Q: What does r2SCAN shifted to the HSE06 gap give for Cs3Nb2NdO8 [P-3m1] (remark: 4f levels left out)?
A: The onset of direct absorption at 1 per μm is 5.93 eV, the computed onset above band gap is 0.09 eV, the onset of direct absorption at 10 per μm is 6.35 eV, the direct absorption at 589 nm is 0.00 per μm and the efficiency of an ideal solar cell 0.5 μm thick by direct absorption is 0.0 %.